DFT results

C substituting for Si at the Si core of an intrinsic (vacancy-type) Frank partial in SiC in P6_3mc (4H polytype, Burgers vector 1/4[0001], line along ⟨11-20⟩, fault plane (0001), lowest core structure found, one defect per 12.3 Å of line) was studied in HSE06 on r2SCAN geometries (remark: the same calculation in r2SCAN missed its lab check in Si), where its binding energy to the dislocation (positive if they attract, Fermi level 0.59 eV above the valence band) equals 2.74 eV and its binding energy to the dislocation (positive if they attract, Fermi level 2.27 eV above the valence band) equals 1.70 eV. Within r²SCAN, Fe_Ge at the perfect screw dislocation in Ge in Fd-3m (Burgers vector 1/2⟨110⟩, line along ⟨110⟩, core structure: glide set, reconstructed with a double period, one defect per 16.1 Å of line) (remark: this method missed its lab check in Si) is found to have a binding energy to the dislocation (positive if they attract, Fermi level 0.05 eV above the valence band) of 0.86 eV and a binding energy to the dislocation (positive if they attract, Fermi level 0.15 eV above the valence band) of 0.77 eV. V interstitial at the 90° Shockley partial dislocation in Si in Fd-3m (Burgers vector 1/6⟨112⟩, line along ⟨110⟩, glide plane (111), core structure: glide set, with the double-period reconstruction, one defect per 15.4 Å of line) was studied in r²SCAN (remark: this method missed its lab check), where its binding energy to the dislocation (positive if they attract, Fermi level 0.07 eV above the valence band) equals 0.24 eV and its binding energy to the dislocation (positive if they attract, Fermi level 0.59 eV above the valence band) equals 0.40 eV. Ag-site Fe impurity at the edge dislocation (b = 1/2⟨110⟩) in Ag in Fm-3m (Burgers vector 1/2⟨110⟩, line along ⟨112⟩, glide plane (111), one defect per 9.9 Å of line) was studied in r2SCAN on PBEsol geometries (remark: this method missed its lab check), where its binding energy to the dislocation (positive if they attract) equals 0.05 eV. Sb-site Te in the core of the 30° Sb-core Shockley partial in GaSb in F-43m (Burgers vector 1/6⟨112⟩, line along ⟨110⟩, glide plane (111), core structure: glide set, with its core atoms paired along the line, one defect per 17.3 Å of line) was studied in HSE06 on r2SCAN geometries (remark: the same calculation in r2SCAN missed its lab check in Si; includes the potential of a charged line, which depends on the cell; an electronic state is unsure), where its binding energy to the dislocation (positive if they attract, Fermi level at mid-gap, charge -1 at the core and +1 in the bulk) equals 0.37 eV and its binding energy to the dislocation (positive if they attract, charge +1) equals -0.02 eV. Cd_Ga at the perfect basal screw dislocation in GaN in P6_3mc (Burgers vector 1/3⟨11-20⟩, line along ⟨11-20⟩, core structure: shuffle set, in the middle of a six-membered ring, one defect per 12.7 Å of line) was studied in HSE06 on r2SCAN geometries (remark: the same calculation in r2SCAN missed its lab check in Si), where its binding energy to the dislocation (positive if they attract, charge -1) equals 1.12 eV and its binding energy to the dislocation (positive if they attract, charge 0) equals 1.60 eV. The As vacancy at the Ga core of the Lomer edge dislocation in GaAs in F-43m (Burgers vector 1/2⟨110⟩, line along ⟨110⟩, glide plane (001), core structure: 5/7 ring, one defect per 16.0 Å of line) was studied in HSE06 on r2SCAN geometries (remark: the same calculation in r2SCAN missed its lab check in Si; may be much too strong, as the cell's other dislocations add to the shear; includes the potential of a charged line, which depends on the cell; the crystal between the cell's cores is strongly sheared), where its binding energy to the dislocation (positive if they attract, charge +1) equals 2.32 eV. Within HSE06 on r2SCAN geometries, Be on Al's site at the threading screw (c-type) dislocation in AlN in P63mc (Burgers vector [0001], line along [0001], lowest core structure found, one defect per 10.0 Å of line) (remark: the same calculation in r2SCAN missed its lab check in Si) is found to have a binding energy to the dislocation (positive if they attract, Fermi level 1.8 eV above the valence band) of 4.10 eV and a binding energy to the dislocation (positive if they attract, Fermi level 3.94 eV above the valence band) of 2.21 eV. Se-site N in the core of the 30° Se-core Shockley partial in ZnSe in F-43m (Burgers vector 1/6⟨112⟩, line along ⟨110⟩, glide plane (111), lowest core structure found, one defect per 16.0 Å of line) was studied in dielectric-dependent r2SCAN hybrid on r2SCAN geometries (remark: the same calculation in r2SCAN missed its lab check in Si; only the best place tried, as it's hardly bound or is repelled; includes the potential of a charged line, which depends on the cell), where its binding energy to the dislocation (positive if they attract, Fermi level at mid-gap, charge +1 at the core and -1 in the bulk) equals 0.01 eV. Within r²SCAN, P-site Si in the core of the 30° P-core Shockley partial in GaP in F-43m (Burgers vector 1/6⟨112⟩, line along ⟨110⟩, glide plane (111), core structure: glide set, with its core atoms paired along the line, one defect per 15.4 Å of line) (remark: this method missed its lab check in Si; includes the potential of a charged line, which depends on the cell) is found to have a binding energy to the dislocation (positive if they attract, Fermi level 0.29 eV above the valence band) of 0.83 eV and a binding energy to the dislocation (positive if they attract, Fermi level 1 eV above the valence band) of 0.83 eV. Within HSE06 on r2SCAN geometries, interstitial Cu at the core of the 30° Shockley partial dislocation with Al core atoms in AlAs in F-43m (Burgers vector 1/6⟨112⟩, line along ⟨110⟩, glide plane (111), core structure: glide set, with its core atoms paired along the line, one defect per 16.1 Å of line) (remark: the same calculation in r2SCAN missed its lab check in Si; includes the potential of a charged line, which depends on the cell) is found to have a binding energy to the dislocation (positive if they attract, charge +1) of 0.44 eV. P substituting for B at the As core of a 90° Shockley partial in BAs in F-43m (Burgers vector 1/6⟨112⟩, line along ⟨110⟩, glide plane (111), core structure: glide set, with the double-period reconstruction, one defect per 13.5 Å of line) was studied in dielectric-dependent r2SCAN hybrid on r2SCAN geometries (remark: the same calculation in r2SCAN missed its lab check in Si; the core shifts or is rebuilt, so it depends on the defects' spacing; includes the potential of a charged line, which depends on the cell; an electronic state is unsure), where its binding energy to the dislocation (positive if they attract, Fermi level 46% of the way up the gap, charge -2 at the core and +2 in the bulk) equals 3.00 eV.